{"compound": "the aqueous cleavage of the W-O bond of WO2(OH)-OWO2OH (a cluster model of WO3) by H2SO4", "system": "3 further explicit waters, etchant at 1 mol/L, its parts already together, a path on which the metal first binds the new group", "method": "r2SCAN-D4/SMD//B3LYP-D4", "remark": "this method missed its lab check; includes the metal's uptake of water; the metal may hold too few waters; forms with a further bridge, which can be much lower, were left out", "Gibbs energy of the product complex relative to the separated reactants (25 °C) [kJ/mol]": -9.4}
{"compound": "CH3CH(CH3)NH* dissociating to CH3CH(CH3)N* + H* on Al/Cu-terminated η2-CuAl(001) (b < c < a)", "method": "harmonic transition-state theory on optB88-vdW//rev-vdW-DF2", "remark": "the same calculation in rev-vdW-DF2 missed its lab check on barriers", "log10 of the forward rate constant in s⁻¹ (200 °C)": -0.2, "log10 of the forward rate constant in s⁻¹ (300 °C)": 2.2, "log10 of the forward rate constant in s⁻¹ (400 °C)": 3.9, "log10 of the backward rate constant in s⁻¹ (300 °C, per site at unit coverages)": 6.5}
{"compound": "amorphous multicomponent oxide with In, Ga and Zn cations in a mole ratio of 2:1:3", "system": "O atom (bonded to 1 In, 1 Ga and 1 Zn; 3.07 Å from the defect) at an O vacancy (charge +2; the missing O was bonded to 2 Ga and 2 Zn; nearest metals Ga at 2.1 Å, Zn at 2.2 Å, Zn at 2.4 Å, Ga at 2.4 Å and Zn at 3.2 Å)", "method": "HSE06 on r2SCAN geometries", "remark": "such values missed their lab check; a learned potential made the glass", "quadrupole coupling C_Q of ¹⁷O [MHz]": 6.05}
{"compound": "antipolar orthorhombic (Pbca) HfO2 co-doped with 9.38 cat.% Sc and 9.38 cat.% P", "system": "fully relaxed, single Hf26Sc3P3O64 SQS", "method": "r2SCAN+rVV10", "mean Bader charge of Sc [e]": 2.14, "mean Bader charge of Hf [e]": 2.72, "mean Bader charge of P [e]": 3.85, "mean Bader charge of O [e]": -1.39}
{"compound": "monolayer of SnS-type GeSe containing an uncharged 180° domain wall", "system": "at +2% strain along the armchair axis with the other axis held, started between two rows, two walls per 10 cells", "method": "PBEsol", "remark": "not checked against measurements; the wall may be at a saddle, and functionals differ widely", "wall energy (negative if stripes are preferred) [meV/Å]": 46.86, "wall width (from the steepest gradient between rows) [Å]": 8.0, "peak polar displacement between the walls as a share of the uniform layer's": 0.95}
{"compound": "extra Co atom in ordinary-density amorphous SiO2 built by bond switching", "system": "averaged over the lowest-energy site in each cell", "method": "HSE06 on r2SCAN geometries", "remark": "not checked against measurements; the glass is a bond-switching model; charge or spin leaves the guest in some cells; an electronic state is unsure; inside a band", "transition level above valence band (+3/+2) [eV]": -1.18}
{"compound": "reaction NiCp(NO)(g) + Si2H6(g) → NiSi2(s) + CpH(g) + 5/2 H2(g) + NO(g)", "method": "CCSD(T) with measured sublimation enthalpies and rev-vdW-DF2's formation energy of the solid", "reaction enthalpy at 298 K [eV]": -0.95}
{"compound": "RhH(PF3)4(ads) → Rh(PF3)4(ads) + H(ads) on Rh(111) at a H precoverage of 7.6 nm⁻²", "system": "in-plane cell area 1.57 nm²", "method": "rev-vdW-DF2", "remark": "this method missed its lab check on clean surfaces' barriers", "activation barrier from the adsorbed reactant [eV]": 0.15, "energy of the transition state relative to the gas-phase reactant [eV]": -1.34}
{"compound": "the reaction Al(CH3)2Cl* → Al(CH3)2* + Cl* on Al/Co-terminated CoAl(110) precovered with 6.6 CH3 per nm²", "system": "0.91 nm² cell", "method": "optB88-vdW//rev-vdW-DF2", "remark": "the same calculation in rev-vdW-DF2 missed its lab check on clean surfaces' barriers; the barrier may be too high, as the path starts above the reactants' lowest state; the saddle has no imaginary mode on a rigid slab; the layer rearranges into a higher form than its reference, and a lower one may exist; the clean surface's value is doubtful", "energy of the transition state less that on the clean surface, both relative to the gas [eV]": 1.75}
{"compound": "fluorite calcium fluoride", "system": "O incorporated on the F sublattice, total spin moment of 1 μB in the 0 charge state and 0 μB in the -1 charge state", "method": "r2SCAN + one-dimensional multiphonon theory with HSE06 coupling", "remark": "the carrier changes its orbital on the way; from an extrapolated curve; other routes probably dominate; such values missed their lab check badly, and real capture can be far faster", "direct multiphonon capture cross-section at 300 K (hole capture at charge -1) [cm²]": 4.9e-17}
{"compound": "clean Ge(001)-(2×1) apart from the reaction site", "system": "reaction PH* → P* + H* (decomposition of an adsorbed fragment; the group's H moves to a surface Ge atom that is two bonds from its site) bridging the two atoms of one dimer (Ge and Ge), A = 2.56 nm² per surface cell", "method": "HSE06-D3(BJ)//r2SCAN+rVV10", "remark": "not checked against measurements; other bonds change too; the surface rearranged as it relaxed", "reaction energy [eV]": 0.72}
{"compound": "bare (001) surface of monoclinic HfO2", "system": "surface Hf atom (bonded to 4 O, and to 5 C of the adsorbate; 0.7 Å below the adsorbate-free surface's top heavy atom) beside intact adsorbed Ru(EtCp)2, adsorbed at a surface density of 0.95 × 10¹⁴ per cm²", "method": "PBEsol ΔSCF on r2SCAN+rVV10 geometries", "remark": "its lab check passed, but had no case like this; the surface is metastable, as it has a lower form; partly dissociated, with a bond stretched by over 18%; a bond of the surface opens; less sure for a transition metal in a compound", "core-level Hf 4f7/2 binding-energy shift (relative to the substrate's own line) [eV]": -0.21}
{"compound": "gaseous WF6(thf)", "system": "name: hexafluoro(tetrahydrofuran)tungsten", "method": "ωB97M-V without VV10//ωB97X-D3(BJ)", "dipole moment [D]": 6.44}
{"compound": "α-alumina", "space_group": "R-3c, rhombohedral", "system": "Co at an interstitial site, charge +1, spin 1, about S6 symmetry, nucleus: Al with 6 O at 1.84 to 1.97 Å, 3.68 Å from the atom with the most spin, mean of 6 alike", "method": "HSE06", "remark": "the isotropic part lacks core polarization", "isotropic ²⁷Al hyperfine coupling a [MHz]": 2.01, "axial ²⁷Al hyperfine coupling b (A∥ = a + 2b) [MHz]": 0.49}
{"compound": "amorphous In-Ga-Zn oxide (In:Ga:Zn = 2:1:2)", "system": "O atom (of a hydroxyl; neighbours Zn at 2.13 Å (which has 5 O), In at 2.21 Å (6 O), Zn at 2.21 Å (5 O); H at 0.965 Å; 0.96 Å from the defect) at interstitial H (charge -1; as a hydroxyl; nearest metals In at 2.7 Å, Zn at 2.7 Å, Zn at 2.7 Å, Ga at 2.9 Å and Zn at 3.0 Å)", "method": "LAK on r2SCAN geometries", "remark": "such values missed their lab check; a learned potential made the glass; metals trap two of the electrons, and in HSE06 such forms are almost never as stable as charge +1; includes a lasting rearrangement of the glass", "quadrupole coupling C_Q of ¹⁷O [MHz]": -7.47, "field-gradient asymmetry η": 0.59}
{"compound": "the reaction Si2H6* → 2 SiH3* on Si-terminated NbSi2(10-12) precovered with 3.9 N(CH3)2 per nm²", "system": "1.53 nm² cell", "method": "r2SCAN+rVV10//rev-vdW-DF2", "remark": "the same calculation in rev-vdW-DF2 missed its lab check on clean surfaces' barriers; the layer rearranges into a higher form than its reference, and a lower one may exist; an earlier saddle may be higher; the top lies below the separated reactants or products", "reverse activation barrier from the separately adsorbed products [eV]": 0.68, "energy of the transition state relative to the gas-phase reactant [eV]": -0.42}
{"compound": "excess chlorine atom in a-Ta75Si25", "system": "in one cell, at the highest saddle of the easiest endless path, with nearby atoms Ta 2.31, Si 2.52, Ta 2.54, Ta 2.68, Ta 2.71 Å away, without zero-point energy", "method": "PBEsol on rescaled r2SCAN geometries", "remark": "not checked against measurements; a most stable site has a host atom moved to another place, and a lower one may have been missed; for H in metallic glasses such barriers are mostly above the measured ones; a learned potential made the glass", "activation energy of diffusion [eV]": 2.16}
{"compound": "H2O2* → OOH* + H* on Ir(111) already carrying 2.9 × 10¹⁴ CH2CHCH2/cm²", "system": "in-plane cell area 1.03 nm²", "method": "harmonic transition-state theory on RPBE//rev-vdW-DF2", "remark": "an adsorbed state may be short-lived", "log10 of the backward rate constant in s⁻¹ (300 °C, per site at unit coverages)": 6.3}
{"compound": "O vacancy in amorphous In–Ga–Zn–O with a cation ratio In:Ga:Zn of 1:2:1", "system": "sample #8, 171 atoms", "method": "HISS + transition-state theory with r2SCAN prefactors", "remark": "a learned potential made the glass; not checked against measurements; corrected for the glass's own relaxation", "log10 of the defect's diffusivity in cm²/s (charge +2, at 100 °C)": -21.8, "log10 of the defect's diffusivity in cm²/s (charge +2, at 200 °C)": -17.5, "log10 of the defect's diffusivity in cm²/s (charge +2, at 300 °C)": -14.7, "log10 of the defect's diffusivity in cm²/s (charge +2, at 400 °C)": -12.8}
{"compound": "bare Ag(111)", "system": "ordered monolayer of the thiol C11H22S (R-SH → RS* + ½ H2, R = undec-10-enyl), 4.63 molecules per nm², 1 per cell", "method": "rev-vdW-DF2", "remark": "without the metal adatoms that real thiolates bind", "number of gauche bonds in the tails [per cell]": 0, "mean number of bonds to the surface [per molecule]": 2, "mean bond length from the molecule's S to the surface's Ag [Å]": 2.52}
{"compound": "silicon nitride wet-etch step in which H2O cleaves the Si-N bond of the model cluster SiF3-NHSiH3 in aqueous solution", "system": "associative mechanism, in pure water, 6 extra water molecules treated explicitly", "method": "PBE0-D3(BJ)/SMD//B3LYP-D4", "remark": "this method missed its lab check", "Gibbs energy of the reactant complex relative to the separated reactants (25 °C) [kJ/mol]": 22.7, "Gibbs energy of the first intermediate relative to the separated reactants (adduct, 25 °C) [kJ/mol]": -1.0, "Gibbs energy of the second transition state relative to the separated reactants (H transfer, 25 °C) [kJ/mol]": 0.7, "Gibbs energy of the second intermediate relative to the separated reactants (adduct, 25 °C) [kJ/mol]": -15.9, "Gibbs energy of the product complex relative to the separated reactants (25 °C) [kJ/mol]": -43.6}
{"compound": "m-ZrO2(-111) fluorinated to 18.0 F per nm²", "system": "reaction Zr* + 4 F* + 4 H2(g) → Zr vacancy + ZrH4(g) + 4 HF(g) at a top Zr atom (originally bonded to 6 F; already out on the surface, 6.4 Å from its lattice site), reconstructed surface, 1.33 nm² cell", "method": "ωB97M-V//r2SCAN+rVV10", "remark": "r2SCAN+rVV10 missed its lab check on which materials etch; the surface has many rebuilt forms, and lower ones may exist; the surface is metastable, as it has a lower form", "overall reaction energy per atom removed [eV]": 11.71}
{"compound": "reaction Zr(N(CH3)2)3Cp(g) + 2 SiHCl3(g) + 3 H2(g) → ZrSi2(s) + 3 CH3NCH2(g) + 5/2 C2H4(g) + 6 HCl(g)", "method": "RPBE//rev-vdW-DF2", "remark": "this method missed its lab check, putting depositions too far uphill", "electronic reaction energy [eV]": 6.99, "reaction free energy with each gas at 1 bar (200 °C) [eV]": 2.67, "reaction free energy with each gas at 1 bar (300 °C) [eV]": 1.81, "reaction free energy with each gas at 1 bar (400 °C) [eV]": 0.96}
{"compound": "MgO", "space_group": "Fm-3m", "system": "Li on Mg's site next to Na on Mg's site, charge 0, spin 1, about C2v symmetry", "method": "DD-PBE0 on HSE06 geometries", "remark": "HSE06, which gave the structure, may spread the hole too far", "net spin on all the Li atoms [electrons]": 0.00, "net spin on all the Mg atoms [electrons]": -0.03, "net spin on all the Na atoms [electrons]": 0.01, "net spin on all the O atoms [electrons]": 2.02}
{"compound": "hafnon (hafnium silicate)", "system": "Y incorporated on the Hf sublattice, charge 0, spin 1/2, about C1 symmetry, nucleus: Si with 4 O at 1.61 to 1.66 Å, 2.91 Å from the atom with the most spin", "method": "HSE06", "remark": "the defect's images may have set the spin's place; the isotropic part lacks core polarization", "principal ²⁹Si hyperfine value (smallest in size) [MHz]": 11.7, "principal ²⁹Si hyperfine value (middle in size) [MHz]": 13.2, "principal ²⁹Si hyperfine value (largest in size) [MHz]": 13.5}
{"compound": "c-boron nitride", "system": "C incorporated on the N sublattice paired with C incorporated on the N sublattice, charge +1, spin 1/2, about C2v symmetry, nucleus: B with 3 N at 1.51 to 1.53 Å, 1.93 Å from the atom with the most spin, mean of 2 alike", "method": "HSE06", "quadrupole coupling eQVzz/h of ¹¹B [MHz]": 2.55, "field-gradient asymmetry η": 0.10, "net spin on the atom (in its Voronoi cell) [electrons]": 0.040, "net s spin on the atom (in its PAW sphere) [electrons]": 0.001, "net p spin on the atom (in its PAW sphere) [electrons]": 0.023}
{"compound": "amorphous SiO2 with 4.1 OH per nm²", "system": "reaction O-H* + O-Ga(NMe2)2* → (O)2Ga(NMe2)* + HNMe2 (later ligand exchange; following O-H* + Ga(NMe2)3 → O-Ga(NMe2)2* + HNMe2; the grafted Ga is bonded to one O and one OH of the surface), 1.45 nm² cell", "method": "RPBE//r2SCAN+rVV10", "remark": "r2SCAN+rVV10 missed its lab check on barriers; one patch of a glass that a learned potential made; the starting surface has a lower form", "activation barrier (largest rise from a minimum to a saddle) [eV]": 0.04, "reverse barrier (from the adsorbed products) [eV]": 0.10}
{"compound": "(001)Ge/GeO2 structure", "system": "O vacancy (charge 0; 0.1 Å into the amorphous GeO2 from the interface; nearest its centre are Ge at 1.4 Å, Ge at 1.5 Å and O at 2.2 Å) in a stack", "method": "PBEsol on HSE06 geometries", "remark": "atoms' shifts narrowly missed their lab check; one small model of the interface", "initial-state Ge 2p binding-energy shift caused by the defect (one atom 1.4 Å from the defect's centre) [eV]": -0.02, "initial-state Ge 2p binding-energy shift caused by the defect (one atom 1.5 Å from the defect's centre) [eV]": 0.12, "initial-state O 1s binding-energy shift caused by the defect (one atom 2.2 Å from the defect's centre) [eV]": -0.13, "initial-state O 1s binding-energy shift caused by the defect (one atom 2.3 Å from the defect's centre) [eV]": -0.01, "initial-state O 1s binding-energy shift caused by the defect (one atom 2.7 Å from the defect's centre) [eV]": 0.01, "initial-state O 1s binding-energy shift caused by the defect (one atom 3.0 Å from the defect's centre) [eV]": -0.17}
{"compound": "ditantalum nitride", "space_group": "P-3m1, trigonal", "system": "isolated [2-1-10] wire in vacuum, 1.15 nm in diameter,, Ta16N8 per period, 24 atoms in total", "method": "RPBE on rescaled r2SCAN geometries", "remark": "this method missed its lab check on elements' work functions", "work function [eV]": 4.11}
{"compound": "single-layer HfSe2 stacked on polar single-layer In2Te3 with the α-In2Se3 structure", "system": "2×2/√3×√3 supercell rotated by 30°, polar layer strained to match, change as the dipole flips from pointing away from HfSe2 to pointing toward it", "method": "optB86b-vdW", "remark": "not checked against measurements; rough, as the gap is nearly or fully closed", "change in the electrostatic potential step (vacuum above minus below) [V]": 1.342, "change in the valence band offset (HfSe2's edge minus the polar layer's) [eV]": -0.505, "change in the conduction band offset (HfSe2's edge minus the polar layer's) [eV]": -0.509, "change in the mean electrostatic potential at HfSe2's atoms relative to the polar layer's [V]": 0.503}
{"compound": "bare Ru(0001) surface", "system": "band of the C-C stretch of CH bonded to two C and Ru (mixed with the bend of CH bonded to two C and Ru; the highest in wavenumber of 4 such; 4 modes per cell) at the reacting site after the step RuCp2 → C10H9Ru* + H* (RuCp2 dissociates at a C-H bond of a ring), in-plane cell area of 1.0 nm²", "method": "PBEsol", "remark": "such values missed their lab check in r2SCAN+rVV10; the product may have lower forms", "harmonic wavenumber (intensity-weighted mean) [cm-1]": 1357}
{"compound": "Si-N cleavage reaction in silicon nitride wet etching by aqueous H2F3⁻ (model cluster Si(NHSiH3)(NH2)2-NHSiH3)", "system": "3 additional explicit H₂O, etchant at 1 mol L⁻¹, associative reaction path", "method": "LC-ωPBE-D3(BJ)/SMD//B3LYP-D4", "remark": "this method missed its lab check; in ωB97M-V/SMD it lies below a neighboring minimum, so is no barrier from that side", "Gibbs energy of the fourth transition state relative to the separated reactants (H transfer, 25 °C) [kJ/mol]": -38.3}